CoVS3 (P2_1/m, monoclinic), neutral vacancy on the S sublattice (v_{S}) (4-fold site), 30 atoms per supercell by DFT (LDA) (remark: doubtful: the result may owe much to the strain of another method's geometry) => DOS near EF (about ±0.4 eV) 0.703 states/eV per atom
MgPdCuO4 (Imma), Zn substituting for Cu, 1 in 4 by DFT (r2SCAN) => calculated largest gap near EF 0.280 eV, calculated energy gap between occupied and unoccupied states 0.280 eV
YSc2GaN (P4/mmm, tetragonal), neutral O interstitial (O_{i}), 30 atoms per supercell by DFT (LDA) => DOS near EF (about ±0.4 eV) 0.443 states/eV per atom
YScTe (P4/nmm) by r²SCAN+SOC => DOS near EF (about ±0.2 eV) 0.881 states/eV per atom
Mn2Fe2Co (Fmmm, orthorhombic), (010) surface, 5.9 Å thick by SOGGA (remark: doubtful) => DOS near EF (about ±0.2 eV) 1.269 states/eV per atom, spin polarization around the Fermi energy 10.14 %, maximum site-projected spin moment 2.857 Bohr magnetons
Sr2Au4ZnGe3 (P-4m2, tetragonal), neutral C interstitial (C_{i}), 30 atoms per supercell by DFT (PBEsol) => DOS near EF (about ±0.4 eV) 0.389 states/eV per atom
Mg5Zn2In (Fmmm, orthorhombic), neutral O interstitial (O_{i}), 32 atoms per supercell, pure elements as reference by MACE-MPA-0 (machine-learned potential) => defect formation enthalpy ΔHf -4.37 eV
Ag2ZnSnSTe3 (Cm, monoclinic), Bi at the Te position (Bi_{Te}) (site 2 of 2), 1 in every 12 substituted by DFT (r2SCAN) => lattice parameter along the a axis 8.159 Å, b-axis length 8.863 Å, unit cell dimension c 7.681 Å, mean distance between the dopant and its 4 nearest neighbours 2.903 Å, volume change per atom -0.278 %
GdNiZn (P31m, trigonal), Al at the Ni position (Al_{Ni}) (9-fold site), 1 in every 9 substituted by hybrid DFT (HSE06) => DOS near EF (about ±0.4 eV) 0.526 states/eV per atom, spin polarization around the Fermi energy 6.76 %, cell spin magnetic moment 66.64 Bohr magnetons, maximum site-projected spin moment 7.175 Bohr magnetons
HfPdSb (Pnma, orthorhombic), (010) surface, 8.7 Å thick by DFT (PBEsol) => DOS near EF (about ±0.2 eV) 0.651 states/eV per atom
Hf3Nb4C2N5 (P1, triclinic), P at the N position (P_{N}) (site 3 of 5), 1 in every 10 substituted by DFT (PBEsol) => DOS near EF (about ±0.4 eV) 0.324 states/eV per atom
PtCu3Al3 (R3m), Zn substituting for Al (next to 9 Al and 3 Pt), 1 in 12 by GAM => DOS near EF (about ±0.4 eV) 0.340 states/eV per atom
LaAuGaAl2 (Imm2, orthorhombic) by DFT (PBEsol) => DOS near EF (about ±0.2 eV) 0.261 states/eV per atom, polycrystalline shear modulus in the Voigt-Reuss-Hill approximation 47.14 GPa, E_VRH 120.8 GPa, Voigt-Reuss-Hill Poisson ratio ν_VRH 0.281, longitudinal wave velocity of the polycrystalline aggregate 4.537 km/s, transverse wave speed cT in a polycrystalline solid 2.503 km/s
Pb3SSe2 (P21/m) by PBEsol+SOC (remark: doubtful: it includes the strain energy of another functional's geometry) => formation enthalpy -0.48 eV atom⁻¹
Y8PtSe3S4 (R-3m), neutral Se vacancy, 32-atom cell, from the pure elements by DFT (r2SCAN) => defect formation enthalpy ΔHf 4.37 eV
Nb3Ga2C (P4_132, cubic) by SCAN+rVV10 (remark: doubtful: it includes the strain energy of another functional's geometry) => formation enthalpy -0.55 eV atom⁻¹